Calculated properties

Task: estimate the ωB97M-V//ωB97X-D3(BJ) result for gas-phase TeH⁺ production via e⁻ + TeH(CF3) → TeH⁺ + CF3 + 2e⁻ (remark: not checked against measurements).
Answer: thermochemical onset at 0 K 11.25 eV

Q: What does ωB97M(2)//PBE0-D3(BJ) give for the gas-phase reaction Zr(NHEt)(NMe2)3 → Zr(NH2)(NMe2)3 + C2H4 (remark: not checked against measurements)?
A: The enthalpy of activation at 298 K (one step) is 272.2 kJ/mol.

Q: What does HSE06 on r2SCAN geometries give for a hydroxyl's H at interstitial H (charge -1; with two electrons trapped on metals) in amorphous multicomponent oxide with In, Ga and Zn cations in a mole ratio of 2:1:1 (remark: such values missed their lab check, which had only other elements; a learned potential made the glass; most sites may ionize in a larger cell; some sites aren't minima in HSE06; most sites include a lasting rearrangement of the glass; most sites are probably less stable than at charge +1)?
A: The mean magnitude of the ²H quadrupolar coupling constant C_Q over 27 sites is 0.235 MHz, the min abs(C_Q) for ²H over 27 sites is 0.095 MHz, the largest absolute ²H quadrupole coupling constant C_Q among 27 sites is 0.301 MHz, the 1σ dispersion in the magnitude of C_Q (e²qQ/h) for ²H over 27 sites is 0.053 MHz, the arithmetic mean of the ²H C_Q magnitudes at the 5 sites where the O carrying the H is bound to 2 In and 1 Zn is 0.256 MHz and the size of the quadrupole coupling C_Q of ²H (mean over the 6 sites where its O is bonded to 3 In) is 0.233 MHz.

Q: What does transition-state theory on HSE06-D3(BJ)//r2SCAN+rVV10 give for the reaction Si-H* + Hf(NEt2)4 → Si-Hf(NEt2)3* + HNEt2 (ligand exchange on a hydrogen-ended surface) on Si(100)-(2×1), with one H on each dimer atom (1.18 nm² cell) (remark: not checked against measurements; a lower path may exist; crowded by its periodic images)?
A: The log10 of the rate constant in s⁻¹ from the adsorbed state at 100 °C is 4.4, the log10 of the rate constant in s⁻¹ from the adsorbed state at 200 °C is 6.2, the log10 of the rate constant in s⁻¹ from the adsorbed state at 300 °C is 7.4 and the log10 of the rate constant in s⁻¹ from the adsorbed state at 400 °C is 8.2.

Task: estimate the DFT (r2SCAN) result for an O atom (bonded to 2 In and 1 Zn; to 3 In and 2 Zn without the defect; 3.19 Å from the defect) at an O vacancy (charge +2; the missing O was bonded to 3 In and 1 Zn; nearest metals In at 1.8 Å, Zn at 2.2 Å, In at 2.4 Å, In at 2.6 Å and Zn at 3.3 Å) in amorphous phase of InGaZnO4 (270 K/ps quench) (remark: such values missed their lab check; a learned potential made the glass; includes a lasting rearrangement of the glass).
Answer: NQCC C_Q for ¹⁷O 3.35 MHz and asymmetry parameter η of the electric field gradient tensor 0.27

Task: estimate the transition-state theory on ωB97M-V//r2SCAN+rVV10 (no better than guessing on published processes) result for the initial uptake of SiH4 with no inhibitor on Si(110), with one H on each top Si atom versus amorphous SiO2 with 4.1 OH per nm² (precursor at 10 Pa) (remark: r2SCAN+rVV10 missed its lab check on sticking probabilities; first steps on ideal surfaces, not a film's selectivity; one patch of a glass that a learned potential made; the slab has a lower form; this approach missed its lab check on selectivity; uptake on H-terminated Si(110) may be too low).
Answer: log10 of the uptake rate on H-terminated Si(110) over that on SiO2 (400 °C) -8.8, log10 of the uptake rate on H-terminated Si(110) over that on SiO2 (500 °C) -7.4 and log10 of the uptake rate on H-terminated Si(110) over that on SiO2 (600 °C) -6.3

Q: What does harmonic transition-state theory on rev-vdW-DF2 give for the reaction NH3* → NH2* + H* on Rh(111) precovered with 1.3 (Cp) per nm² (1.57 nm² cell) (remark: this method missed its lab check on clean surfaces' barriers)?
A: The decadic logarithm of the forward rate coefficient in s⁻¹ at 200 °C is 1.2, the decadic logarithm of the forward rate coefficient in s⁻¹ at 300 °C is 3.2, the decadic logarithm of the forward rate coefficient in s⁻¹ at 400 °C is 4.7, the log10 of the reverse rate constant in s⁻¹ at 300 °C, per site at unit coverages is 3.6 and the common logarithm of the reaction probability per surface collision from the gas phase at 300 °C, layer blocking not included is -4.2.

Task: estimate the ωB97M-V/SMD//B3LYP-D4 with 12 explicit outer waters and a learned potential's vibrations result for the aqueous conversion of [Cu(H3SiO4)2(H2O)3] (square pyramidal, doublet, ligand bound by 2 O, protonated at O ×6) to [Cu(H3SiO4)2(H2O)2] (square planar, doublet, ligand bound by 2 O, protonated at O ×6) (balanced by liquid water; ligand, in any protonation state: silicate) (remark: not checked against measurements; unsure by about 10 kJ/mol).
Answer: standard Gibbs energy change at 25 °C 20.0 kJ/mol

Q: What does transition-state theory on rev-vdW-DF2//r2SCAN+rVV10 give for the reaction HfCpCl3 → C5H4Cl3Hf* + H* (by C-H scission; HfCpCl3 = trichloro(cyclopentadienyl)hafnium) at a full inhibitor layer of bis(dimethylamino)dimethylsilane (bound by SiMe2(NMe2)2 → SiC4H12N* + C2H6N*; 1.3 per nm²) on clean (110) surface of tungsten (1.48 nm² cell, gas at 10 Pa) (remark: not checked against measurements; the inhibitors move aside, over an unknown barrier; with estimated vibrations)?
A: The Arrhenius activation energy of the reaction from the adsorbed state at 250 °C is 1.45 eV, the common logarithm of the forward reaction rate coefficient (per second, from the adsorbed state) at 250 °C is -1.7, the log10 of the back-reaction rate constant in s⁻¹ at 250 °C is 5.4 and the log10 of the reaction probability per impingement at T = 250 °C is -16.0.

Task: estimate the PBEsol with spin–orbit coupling + Landauer transport result for the fcc Ir(111) / 1 atomic plane of hcp Ti(0001) / fcc Ir(111) junction (listed from the bottom up, matched at 16:13:16 surface cells, strained by up to 1.8%, each crystal's close-packed rows turned from the last one's by 14° then 14°, the two leads twinned) (remark: the same calculation in r2SCAN missed its lab check on sharp joins of pure metals; an idealized interface; a layer is distorted or partly rebuilt).
Answer: resistance-area product 0.954 fΩ m², average electron reflection coefficient 63.9 % and Landauer conductance per unit area 0.6696 ×10¹⁵ S/m²

Task: estimate the PBEsol on rescaled r2SCAN geometries result for a freestanding (111) thin film (t = 0.61 nm) of titanium(III) nitride (Fm-3m) (5 atomic layers, both faces Ti-terminated).
Answer: Fermi-level DOS per atom 0.660 states/(eV atom)

Task: estimate the HSE06-D3(BJ)//r2SCAN+rVV10 result for the etch step (*Ge)(*GeH)2GeH + NH3(g) → (*Ge)(*GeH)GeH(NH2) + *GeH2 (NH3 breaking the Ge-Ge chain bond) on H-terminated Ge(110) (one H per surface Ge atom) (1.36 nm² cell) (remark: r2SCAN+rVV10 missed its lab check on barriers).
Answer: intrinsic activation barrier (referenced to the adsorbed reactants) 1.96 eV, barrier height relative to the separated reactants 1.80 eV, backward barrier 0.56 eV and ΔE‡_overall (maximum of E_j − E_i with state j after state i) 1.96 eV

Q: What does r2SCAN with spin–orbit coupling + Boltzmann transport with a constant relaxation time give for ordered Mg0.625Hg0.375 (P63/mcm) (r2SCAN structure) (remark: the same calculation in r2SCAN missed its lab check on Hall coefficients for a constant mean free path)?
A: The ordinary Hall coefficient R_0 at 295 K in a weak field parallel to a (negative for electron-like carriers) is 5.74 ×10⁻¹⁰ m³/C, the 295 K low-field ordinary Hall coefficient (B along c, electrons negative, holes positive) is 6.92 ×10⁻¹⁰ m³/C and the low-field ordinary Hall constant at 295 K, averaged over field directions (positive if hole-like) is 6.14 ×10⁻¹⁰ m³/C.

Q: What does DFT (r2SCAN) give for an O atom (bonded to 2 In and 2 Zn; 3.48 Å from the defect) at interstitial H (charge -1; as a hydroxyl; nearest metals In at 2.7 Å, In at 2.7 Å, In at 2.9 Å, In at 3.1 Å and Zn at 3.1 Å) in amorphous In-Zn-O with In:Zn = 1:1 (remark: such values missed their lab check; a learned potential made the glass; it may ionize in a larger cell; metals trap two of the electrons, and in HSE06 such forms are almost never as stable as charge +1; includes a lasting rearrangement of the glass)?
A: The NQCC C_Q for ¹⁷O is -3.39 MHz and the asymmetry parameter η of the electric field gradient tensor is 0.61.

Task: estimate the DD-PBE0 on HSE06 geometries result for O-site C (CO) in baddeleyite-type hafnium(IV) oxide (charge +1, spin 1/2, on the O site with 3 Hf at a mean 2.08 Å, about C1 symmetry, nucleus: Hf with 6 O at 2.07 to 2.25 Å and 1 C at 2.20 Å, 2.2 Å from the atom with the most spin).
Answer: local spin population from Voronoi analysis 0.017 electrons

Task: estimate the HISS result for an O vacancy near the interface of amorphous Al2O3 on amorphous In3GaZn2O8 (0.4 Å into the amorphous Al2O3 from interface 2, total charge +2, reaction: H in the O vacancy + H on a nearby anion → the vacancy + H2) (remark: one path at one site in one model; not checked against measurements).
Answer: forward activation energy 0.84 eV, backward barrier 0.39 eV and energy change of the reaction (products minus reactants) 0.45 eV

Task: estimate the r2SCAN+rVV10 result for the reaction Si-CH3 + H2O → Si-OH + CH4 of one molecule with one Si-CH3 bond in porous low-k organosilicate glass (SiCOH) with two methyl groups per three Si atoms (simulated as Si27C18O45H54) (at one 1.84 Å bond picked as typical, with the attacked Si bonded to 3 O and 1 C, and the leaving C to 3 H and 1 Si at angles of 110°, 111° and 111° to the bond) (remark: barely checked against measurements; the glass is a bond-switching model; probably about 0.2 eV too low, to judge by coupled cluster on molecules).
Answer: relative TS energy ΔE_TS (w.r.t. the gas-phase reactant and guest-free glass) 1.82 eV and E_a (from the molecule's lowest state next to the bond) 2.30 eV

Q: What does RPBE on rescaled r2SCAN geometries give for a free-standing 1.84 nm thick (111) film of CoSi2 (Fm-3m) (18 atomic layers, both faces Si-terminated and cut 0.77 Å above the next Co layer, with 8.2 N atoms/nm² adsorbed in an ordered layer on the top face, 300 K, current along [10-1]) (remark: not checked against measurements)?
A: The ballistic conductance per unit width G/W is 15.1 G₀/nm, the ballistic conductance per unit cross-sectional area is 0.626 ×10¹⁵ S/m², the per-area ballistic conductance ratio (G/A)/(G/A)_bulk is 0.799, the conductivity relative to bulk at the same constant relaxation time is 0.597 and the G_bal/G_bal,clean along the same crystal direction is 0.786.

Task: estimate the transition-state theory on RPBE//r2SCAN+rVV10 result for the etch step (*O)SiF3 + H2O(g) → *OH + SiF3(OH)(g) (H2O breaking the last Si-O back bond; once the site has reacted with 1 HF) on amorphous SiO2 with 4.1 F per nm² (at the Si that starts bonded to F at 1.56, F at 1.57, F at 1.57 and O at 1.61 Å, whose 1.61 Å bond breaks, 1.45 nm² cell) (remark: r2SCAN+rVV10 missed its lab check on barriers; one patch of a glass that a learned potential made; one site of one small amorphous model; the surface is metastable, as it has a lower form).
Answer: log10 of the reaction rate per free site in s⁻¹ from the gas phase at 1 Torr and 25 °C -15.6, log10 of the reaction rate per free site in s⁻¹ from the gas phase at 1 Torr and 250 °C -8.1 and log10 of the reaction rate per free site in s⁻¹ from the gas phase at 1 Torr and 600 °C -3.9

Q: What does LC-ωPBE-D3(BJ)/SMD//B3LYP-D4 give for the aqueous cleavage of the B-O bond of [B(OH)F2-OSiH3]⁻ (a cluster model of borosilicate glass) by water (helped by H3PO4) (3 further explicit waters, etchant at 1 mol/L, dissociative path) (remark: this method missed its lab check; no saddle was found, so a constrained structure stands in for it; in ωB97M-V/SMD it lies below a neighboring minimum, so is no barrier from that side)?
A: The Gibbs free energy of TS2 (B–O bond formation) relative to the separated reactants at 25 °C is 59.7 kJ/mol.

Task: estimate the DFT (r2SCAN) result for TaN (P-6m2) (WC-type structure, in shear on (11-22) along [-1-123], other stresses relaxed).
Answer: minimum eigenvalue of the acoustic tensor at 24.5% shear strain 53.8 GPa

Q: What does transition-state theory with Eckart tunneling on ωB97M-V//ωB97X-D3(BJ) give for the homogeneous gas-phase silylation step ZrF4 + Si2H6 → Zr(SiH3)F3 + SiH3F (remark: not checked against measurements)?
A: The log10 of the bimolecular rate constant in cm³/(molecule·s) at 100 °C (high-pressure limit) is -33.3, the log10 of the bimolecular rate constant in cm³/(molecule·s) at 200 °C (high-pressure limit) is -29.1, the log10 of the bimolecular rate constant in cm³/(molecule·s) at 300 °C (high-pressure limit) is -26.4 and the log10 of the bimolecular rate constant in cm³/(molecule·s) at 400 °C (high-pressure limit) is -24.5.

Q: What does binary-encounter-Bethe (BEB) theory on Hartree-Fock orbitals with an ωB97M-V threshold give for gaseous CrO2F (name: fluorodioxochromium) (remark: not checked against measurements; its ionization threshold is unsure; Hartree-Fock's electronic state may differ from DFT's)?
A: The σ_max (total electron-impact ionization) is 5.94 Å² and the electron energy at the peak of the ionisation cross section is 118 eV.

Task: estimate the DFT (r2SCAN) result for a Ga atom (bonded to 4 O; 3.75 Å from the defect) at interstitial H (charge -1; as a hydroxyl; nearest metals Zn at 2.4 Å, Zn at 2.5 Å, Zn at 2.6 Å, In at 2.8 Å and Zn at 3.1 Å) in amorphous multicomponent oxide with In, Ga and Zn cations in a mole ratio of 1:1:2 (remark: such values missed their lab check; a learned potential made the glass; it may ionize in a larger cell; metals trap two of the electrons, and in HSE06 such forms are almost never as stable as charge +1).
Answer: ⁷¹Ga quadrupolar coupling constant C_Q -17.5 MHz and asymmetry parameter η of the electric field gradient tensor 0.41

Task: estimate the one-shot HSE06 on r2SCAN+rVV10 orbitals and geometries result for a free-standing (100) film of 6 cation layers cut from monoclinic (P21/c) Hf0.5Zr0.5O2 (Hf and Zr in alternate planes, with 1 NH3 taken up on each face per 27 Å² cell) (remark: not checked against measurements).
Answer: surface energy (mean of both faces, relative to the crystal and free NH3 at 0 K) 0.92 J/m^2, energy with respect to the bulk monoclinic (P21/c) phase and isolated NH3 at 0 K 261.1 meV per cation and total-energy change on adsorption per NH3 added to the pristine slab (negative if stabilizing) -1.375 eV

Q: What does hybrid DFT (HSE06) give for a Si dangling bond back-bonded to three Si atoms near the Al2O3/Si(001) interface (0.5 Å into the Si from interface 2, the lower (001) face of Si against Al2O3, total charge 0, reaction: Si• + HF → Si-F + H) (remark: one path at one site in one model; the released atom ends up bonded, not free; an end point may not be fully relaxed; more than one step, with one saddle converged; the path dips below its start; not checked against measurements)?
A: The forward activation energy is 0.55 eV.

Q: What does B3LYP-D4/C-PCM with no outer waters give for aqueous [HfF2(OH)3(H2O)]⁻ (octahedral, singlet)?
A: The d(O–H) of the most positively charged hydrogen is 0.971 Å, the ZPVE is 164.2 kJ/mol and the coordination number of the Hf center is 6.

Q: What does PBE0-D3(BJ) on r2SCAN+rVV10 geometries give for the reaction Si-O + H2O → Si-OH + H-O of one molecule with one Si-O bond in Si36F8O68 model of FSG (SiOF) containing 7 atom % F (at one 1.63 Å bond picked as typical, with the attacked Si bonded to 4 O, and the leaving O to 2 Si at an angle of 130° to the bond) (remark: not checked against measurements; the glass is a bond-switching model)?
A: The encounter complex energy relative to the infinitely separated molecule and glass is 0.37 eV.

Task: estimate the r2SCAN-D4//ωB97X-D3(BJ) result for the gas-phase dissociative ionization e⁻ + Zr(O)H2 → ZrH2 + O⁺ + 2 e⁻ (remark: not checked against measurements).
Answer: thermochemical onset at 0 K 21.54 eV

Task: estimate the PBEsol + Boltzmann transport with a constant relaxation time result for LaPdSn2 intermetallic (Cmcm) (r2SCAN structure, axes a < c < b) (remark: the same calculation in r2SCAN missed its lab check on Hall coefficients for a constant mean free path; a component's sign depends on the scattering that is assumed; so anisotropic that a polycrystal's value can lie far from the mean).
Answer: ordinary Hall coefficient R_0 at 295 K in a weak field parallel to a (negative for electron-like carriers) 7.61 ×10⁻¹⁰ m³/C, ordinary low-field Hall coefficient R_H for B ∥ b at 295 K (negative for electrons) 1.30 ×10⁻¹⁰ m³/C, 295 K low-field ordinary Hall coefficient (B along c, electrons negative, holes positive) 1.92 ×10⁻¹⁰ m³/C and low-field ordinary Hall constant at 295 K, averaged over field directions (positive if hole-like) 3.61 ×10⁻¹⁰ m³/C

Q: What does rev-vdW-DF2 give for H2O* dissociation to OH* and H* on the Mo(110) surface at a Cp precoverage of 2.3 nm⁻² (1.75 nm² cell) (remark: this method missed its lab check on clean surfaces' barriers; the clean surface's cell may differ in width)?
A: The TS energy shift, covered minus clean surface, gas-referenced is 0.07 eV.

Q: What does PBEsol on r2SCAN geometries give for an Co atom dissolved interstitially in amorphous Al2O3 (charge 0, mean over cells) (remark: not checked against measurements; a learned potential made the glass; charge or spin leaves the guest in some cells; an electronic state is unsure)?
A: The E_m (10 Å, from lowest-energy site) is 1.96 eV.